{"compound": "Rh2B", "space_group": "Pnma", "system": "(010) surface, 5.7 Å film", "method": "r2SCAN", "work function [eV]": 4.91}